Calculated properties

Compound  Space group  Functional  Remark  Energy of mixing from Rb2SrSe2O8 and Cs2SrSe2O8 in the R-3m structure [meV/atom]
rhombohedral CsRbSrSe2O8  R3m, no. 160  DFT-PBEsol  doubtful: the cell and its end members may not have kept one structure  3.253